First-principles data

indium aluminum oxide (InAlO3) in #167
functional: PBE
heat of formation: -2.2 eV per atom

calcium cadmium oxide (Ca5CdO6) in #8
functional: MACE-MPA-0 (machine-learned potential)
heat of formation: -2.7 eV per atom